Simulation summary

We ran rev-vdW-DF2 on HfTe in No. 109 and found that its volume per atom is 23 Å3/atom. When Li7O2Cl3 in No. 139 is calculated with DD-r²SCANH, the calculated band gap is 8.4 eV. When ordered Cd0.2Zn0.8Te in No. 156 is calculated with SG4, the harmonic mean of the directional hole effective masses is 0.291 m_0. We ran DFT (PBEsol) on Cs2SnP2 in No. 72 and found that its harmonic mean of the directional hole effective masses is 0.980 m_0, its Voigt–Reuss–Hill shear modulus is 6.77 GPa, its isotropic Young's modulus in the Voigt–Reuss–Hill (VRH) scheme is 18.20 GPa, its Poisson's ratio from the Hill-averaged bulk and shear moduli is 0.344 and its vL (polycrystal) is 2.637 km s⁻¹. We ran r2SCAN meta-GGA on HfMoSn in No. 139 and found that its DOS near EF (about ±0.2 eV) is 0.661 states/eV per atom. We ran optB88-vdW+U on Ni2GeO4 in Fd-3m (at 16 GPa) and found that its magnetization M is 0.6 μB per atom. When ReFeB2 in No. 38 is calculated with TM, the magnetization M is 0.4 μB per atom. When Os4Al3Si in No. 123 is calculated with HSE06 hybrid DFT, the calculated band gap is 0.0 eV. We ran DFT (PBEsol) on CsKPbF6 in No. 156 and found that its volume per atom is 18 Å3/atom. We ran PET-OMAD-S (machine-learned potential) on HfRu2Si in No. 225 and found that its Voigt–Reuss–Hill shear modulus is 115.6 GPa, its isotropic Young's modulus in the Voigt–Reuss–Hill (VRH) scheme is 298.2 GPa, its c11 is 420.3 GPa, its c12 is 144.1 GPa, its c44 is 102.7 GPa and its Poisson's ratio from the Hill-averaged bulk and shear moduli is 0.289. When Fe6Al3VSi2 in No. 65 is calculated with DFT (PBEsol), the DOS near EF (about ±0.4 eV) is 0.743 states/eV per atom. We ran DFT (PBEsol) on Sc2SbSe in No. 123 (at the lattice parameters of In2SbSe) (remark: without LO-TO splitting) and found that its highest optical phonon frequency at Γ is 206 1/cm. When Sr2LaRuO6 in No. 148 is calculated with PBE0 (remark: not the ground state), the calculated band gap is 3.1 eV. When ZnHfO3 in No. 148 is calculated with DFT (PBEsol), the compression modulus is 169 GPa. We ran DFT-LDA on SnCdHg3S5 in R3m and found that its calculated band gap is 0.2 eV. In the lab, CsBr (CsCl structure, Pm-3m) shows a Poisson's ratio of 0.266 (polycrystal, 298 K, Voigt-Reuss-Hill average of single-crystal constants, from single-crystal elastic constants) and a longitudinal speed of sound of 2.464 km/s (polycrystal, derived from elastic constants and density, VRH average). In the lab, CsBr (Pm-3m) shows a Young's modulus of 22 GPa. In the lab, CsBr (cubic, Pm-3m) shows a shear modulus of 8.8 GPa (293 K, polycrystal average from single-crystal data). When CsBr in No. 160 is calculated with DFT (PBEsol), the Voigt–Reuss–Hill shear modulus is 5.19 GPa, the isotropic Young's modulus in the Voigt–Reuss–Hill (VRH) scheme is 13.66 GPa, the ΔE relative to the CsCl-type structure is 11.88 meV/atom, the Poisson's ratio from the Hill-averaged bulk and shear moduli is 0.316 and the vL (polycrystal) is 2.248 km s⁻¹. When BaIn2TeSe3 in No. 5 ((100) biaxial strain, ε = -3%) is calculated with r2SCAN meta-GGA, the d_max from Ba to its first coordination shell is 3.581 Å and the εzz (z normal to the (100) plane) is 1.913 %. We ran PET-MAD-S 1.6+D3(BJ) (machine-learned potential) on Sc2InGaN4 in No. 65 ((100) biaxial strain, ε = +1.2%) and found that its volume per atom is 11 Å3/atom. We ran r²SCAN0 on CsAgSeF6 in No. 149 and found that its calculated Eg (direct) is 6.580 eV. When Pd3FeAg2 in No. 123 is calculated with HSEsol, the magnetization M is 0.7 μB per atom. We ran PET-OMat-S (machine-learned potential) on B4PAsSb2 in No. 25 (remark: without LO-TO splitting) and found that its highest optical phonon frequency at Γ is 680 1/cm. We ran PET-MAD-S 1.6 (machine-learned potential) on LaAgSi in No. 109 ((001) biaxial strain, ε = -1.2%) and found that its softest optical mode frequency at q = 0 (negative if unstable) is 74.41 1/cm. When RbErTe2 in R-3m (on the lattice of KErTe2) is calculated with HISS (remark: doubtful), the calculated band gap is 2.3 eV. When CdHg3Zn4Te8 in P3m1 is calculated with r2SCAN meta-GGA (remark: doubtful), the mean phonon thermal conductivity κph at a temperature of 300 K is 1.236 W/(m·K), the lattice thermal conductivity perpendicular to the c axis at 300 K is 1.498 W/(m·K), the lattice thermal conductivity in the c direction at 300 K is 0.714 W/(m·K) and the isotropic average of the lattice thermal conductivity tensor at 300 K in the absence of isotopic disorder is 1.253 W/(m·K). When BaSr3Ag4In4 in No. 6 is calculated with r2SCAN meta-GGA, the softest optical mode frequency at q = 0 (negative if unstable) is 44.68 1/cm. When AlPbO3 in No. 162 (ε_[11-20] = +0.5%, uniaxial) is calculated with HSE06 hybrid DFT, the mean strain normal to the load axis is -0.145 %. We ran WC on ZnGeN2 in I-42d (remark: doubtful: it includes the strain energy of another functional's geometry) and found that its formation energy per atom is -0.3 eV per atom. We ran PET-MAD-S 1.6 (machine-learned potential) on In2Ga3As2Sb3 in No. 44 and found that its formation energy per atom is -0.3 eV per atom. When antiperovskite Mg3NAs in No. 221 (pressure: 10 GPa) is calculated with vdW-DF, the volume per atom is 14 Å3/atom. We ran PET-OMAD-S (machine-learned potential) on Y6AlGaSe4 in No. 12 ((001) biaxial strain, ε = +1.5%) and found that its softest optical mode frequency at q = 0 (negative if unstable) is 47.87 1/cm. When B3PAsSb in No. 8 (uniaxially strained by +1.6% along [100], zero transverse strain) is calculated with PET-OMAD-S (machine-learned potential), the strain energy per atom is 3.129 meV/atom and the tension-positive uniaxial stress is 4.396 GPa. When Ga3AlN2P2 in No. 156 (ε_[11-20] = +1.5%, uniaxial) is calculated with r2SCAN meta-GGA, the DOS near EF (about ±0.2 eV) is 0.057 states/eV per atom, the strain energy per atom is 1.596 meV/atom and the tension-positive uniaxial stress is 2.203 GPa.